First-principles data

Task: estimate the DFT-r2SCAN result for As2BeZr6 (P-62m).
Answer: ΔH_f -0.8 eV atom⁻¹

Q: What does DFT-r2SCAN give for Au2Mn6Sn (P4/mmm)?
A: The max. atomic moment is 4.18 μB, the saturation magnetization is 0.33 T, the abs((N_↑ − N_↓)/(N_↑ + N_↓)) at E_F is 15 % and the energetic preference for ferromagnetism over the lowest-lying alternative ordering is -246 meV per magnetic atom.

Q: What does r²SCAN+rVV10 give for molybdic anhydride (Ama2)?
A: The density is 4.83 g cm⁻³, the decomposition energy ΔE_d (compound minus competing phases) is 30 meV/atom and the atomization energy per atom is 5.70 eV atom⁻¹.
Measurements on MoO3 (molybdite, orthorhombic, Pnma) find a density of 4.692 g/cm³ (294 K). Measurements on MoO3 (orthorhombic, Pnma) find a cohesive energy of 2136 kJ/mol, or 5.535 eV per atom (atomization energy at 0 K).

Task: estimate the DFT-PBE result for Co2Ge3S3 (R-3).
Answer: density 5.42 g cm⁻³, decomposition energy ΔE_d (compound minus competing phases) 76 meV/atom, atomization energy per atom 4.16 eV atom⁻¹ and DOS(E_F) 0.112 per eV per atom
Experiment gives CoGe1.5S1.5 (alloy, skutterudite-type, ordered anions, R3) a density of 5.57 g/cm³ (298 K, X-ray density).